Calculated properties

r2SCAN on r2SCAN+rVV10 geometries gives the reaction Se-Se + HCl → Se-Cl + H-Se of one molecule with one Se-Se bond in a-As2Se3 (at a representative 2.33 Å bond whose attacked Se binds 1 Se and 1 As and whose leaving Se binds 1 Se and 1 As at 108° to the bond) (remark: barely checked against measurements; a learned potential made the glass; probably about 0.2 eV too low, to judge by coupled cluster on molecules; the highest of 2 saddles; a higher saddle may lie on the way) an energy of the transition state with respect to the separated reactants (free molecule and glass) of 1.33 eV and an energy barrier relative to the most stable pre-reaction complex at the bond of 1.35 eV.

rev-vdW-DF2 predicts that a cluster of 2 antimony atoms on a silanized, (101)-oriented α-cristobalite SiO2 substrate with 2.4 trimethylsilyloxy and 2.4 OH groups per square nanometre (minimum-energy configuration found, non-reacted with the surface) (remark: the same calculation in r2SCAN+rVV10 missed its lab check; an atom lies within the surface; may include a change of the surface itself; includes the cost of raising sunken adatoms to the surface) has an energy per atom to break the cluster up completely into isolated adatoms on the surface of 1.56 eV and an adatom detachment energy (one atom, final state an isolated adatom) of 3.12 eV.

HSE06 on r2SCAN geometries gives a recoil event initiated on the hafnium sublattice of hafnium(IV) oxide (m-phase (baddeleyite), a < b < c, β = 99°, 7 oxygen neighbours, supercell of 192 atoms at 0 K, launched along [-1 -0.09 0.02], 47° from pointing at a bonded neighbour, closest approach of the path line 0.8 Å to the O atom 3.5 Å ahead, single 51.4 eV recoil event) (remark: not checked against measurements) an excess energy of the relaxed damaged cell over the undamaged cell of 12.06 eV.

ωB97M-V/SMD//B3LYP-D4 gives Hf-O bond breaking by H3PO4(aq) in HfO2 modeled as a Hf(OH)3-OHf(OH)3 cluster (4 extra explicit H2O, [etchant] = 1 M, incoming ligand coordinates to the metal first) (remark: this method missed its lab check; the change with temperature is unreliable; the metal has fewer neighbors than in many solids, so may react far more easily than its film; the metal may hold too few waters; ωB97M-V's barriers on metals are below measured ones; forms with a further bridge, which can be much lower, were left out) a Gibbs energy of activation at 80 °C taken as the largest increase from the reactants or any preceding minimum of 51.0 kJ/mol, a decadic logarithm of the Eyring–Polanyi rate per bond in s⁻¹ at 80 °C with etchant at 1 mol dm⁻³ of 5.3, a Gibbs energy of activation at 160 °C taken as the largest increase from the reactants or any preceding minimum of 50.4 kJ/mol and a decadic logarithm of the Eyring–Polanyi rate per bond in s⁻¹ at 160 °C with etchant at 1 mol dm⁻³ of 6.9.

RPBE predicts that Cl on Al's site near Al on Ru's site in Ru2Al3 (#139) (remark: not checked against measurements) has a formation energy relative to that of off-center Cl on Ru's site of 0.08 eV.

r²SCAN gives vanadium diffusing by the vacancy mechanism in Ni2Al3 (#164) (occupying the Ni lattice site, associated with a missing Ni atom) (remark: this method missed its lab check; an upper bound) an activation energy of diffusion at a fixed vacancy concentration of 1.84 eV.

a mean-field microkinetic model on rev-vdW-DF2 (worse than guessing on published processes) predicts that atomic layer deposition (thermal) of ruthenium on Ru(0001) from Ru(hfac)2(CO)2 and then H2O (doses: 10 Pa for 2 s then 100 Pa for 10 s, with 5 s purges, hfac: hexafluoroacetylacetonate) (remark: this model missed its lab check; the model has no sink for the precursor's carbon, so any that stays limits growth; no sign that the precursor is stable; rests on which adsorbates are assumed to crowd each other; the precursor may go on decomposing, so the real window may end far lower; the film may be impure) has an upper temperature limit of the ALD window (scanned from 50 to 400 °C) of 400 °C.

HISS predicts that an O vacancy with added H near the interface of orthorhombic Hf0.5Zr0.5O2(100) on amorphous SiO2 (in orthorhombic Hf0.5Zr0.5O2, 3.0 Å from interface 1) (remark: one site in one model; includes a wider rearrangement of the stack; not checked against measurements) has an energy required to remove the H atom to a free neutral atom at fixed defect charge -1 of 2.81 eV and a binding energy (positive if bound) relative to a free H atom (Fermi level at the CBM of orthorhombic Hf0.5Zr0.5O2) of 2.45 eV.